Calculations on the (110) surface plane of lithium zinc nitride (LiZnN) (No. 216) (7.0 Å film) with RPBE+D3 yield an ionization potential (IP) of 2.70 eV.
Calculations on an ultrathin sheet of TiGaCl<sub>6</sub> (No. 146) (1 layer) with rVV10 yield an ionization potential (IP) of 5.68 eV.